BAs doped to 10^19.4 cm⁻³ with beryllium, grown at 900 °C in 10^−3 bar of hydrogen with the anion chemical potential a fraction 0.5 of the way from the anion-poor to the anion-rich limit, and subsequently annealed at 575 °C / our DFT code (r²SCAN) (remark: in holes, at the solubility limit) / doping limit in cm⁻³ (log10) 19.52
GaP doped to 10^17.7 cm⁻³ with beryllium, grown at 900 °C in 10^−2 bar of hydrogen with the anion chemical potential a fraction 0.45 of the way from the anion-poor to the anion-rich limit, and subsequently annealed at 500 °C / VASP (PBEsol with hybrid band edges) (remark: in holes, at the solubility limit) / doping limit in cm⁻³ (log10) 19.17
SnS:Na ([Na] = 10^18.4 cm⁻³, growth temperature 700 °C, anion share 1) / VASP (PBEsol with hybrid band edges) (remark: in holes, at the solubility limit) / doping limit in cm⁻³ (log10) 20.55
WS2, doped with 10^20.38 cm⁻³ Nb, grown at 1100 °C with anion share 0.75 / our DFT code (r²SCAN) (remark: in holes, at the solubility limit) / doping limit in cm⁻³ (log10) 20.84